First-principles data

BiO3Tl [No. 54] | r2SCAN+rVV10 | magnetic moment per atom: 0.00 μB per atom